When CuInGeS4 (I-4) is calculated with PBEsol (remark: without LO-TO splitting), the highest-frequency Γ mode without LO–TO splitting is 375 cm^-1.
We ran BEEF-vdW on MnPd<sub>2</sub> (C2/m) (remark: not the ground state) and found that its magnetic moment per atom is 1.53 Bohr magnetons per atom.